First-principles data

A Pt atom (bonded to 6 C) of gaseous (1,5-cyclooctadiene)dimethylplatinum (PtMe2(cod)) (molecule in isolation) was studied in PBEsol ΔSCF on r2SCAN+rVV10 geometries (remark: its lab check passed, but lacked some of these elements; less sure for a transition metal in a compound), where its core-level Pt 4f7/2 binding-energy shift (relative to Pt bonded to 8 C in gaseous Pt(MeCp)Me3) equals -0.70 eV.

A Pt atom (bonded to 4 P) of gaseous tetrakis(trifluorophosphine)platinum (Pt(PF3)4) (molecule in isolation) was studied in RPBE ΔSCF on r2SCAN+rVV10 geometries (remark: its lab check passed, but lacked some of these elements; less sure for a transition metal in a compound), where its core-level Pt 4f7/2 binding-energy shift (relative to Pt bonded to 8 C in gaseous Pt(MeCp)Me3) equals 1.49 eV.